An O atom (neighbours Ga at 1.87 Å (which has 4 O), Zn at 1.99 Å (4 O), In at 2.04 Å (5 O)) in a-InGaZnO$_{4}$ (cooling rate 3 K/ps) (sample 2, generated by quenching, no defect introduced, smeared by 1 eV, energy axis anchored to the peak position measured for ZnO) was studied in r2SCAN with a full core hole (remark: such values missed their lab check; a learned potential made the glass), where its O K-edge absorption onset at a cross section of 0.25 Mb equals 531.64 eV, its O K-edge XAS intensity-weighted average energy (IWAE, 528–548 eV) equals 538.37 eV, its photon energy of the 1st of 2 absorption maxima at the oxygen K edge equals 534.9 eV and its position of the 2nd of 2 oxygen K-edge absorption peaks equals 544.8 eV.